Simulation summary

| crystal | space group | theory | result |
|---|---|---|---|
| CoSi | P63/mmc | DFT (PBEsol) | density of states within about 0.2 eV of the Fermi level 0.831 states/eV per atom; energy relative to the P213 structure 781.8 meV/atom |
| NbFeCa2O6 | Amm2 | DFT (PBE) | density 4.398 g/cm³; mean distance to the nearest neighbour 2.047 Å; lattice constant a 7.996 Å; lattice constant b 5.520 Å; lattice constant c 5.558 Å; mean distance from the Ca site to its 12 nearest neighbours 2.793 Å |
| wolframite-type scandium tantalate | - | r2SCAN+D3(BJ) | energy of formation -3.51 eV per atom |
| alumotantite (aluminium tantalate) | - | hybrid DFT (HSE06) | computed band gap 4.93 eV |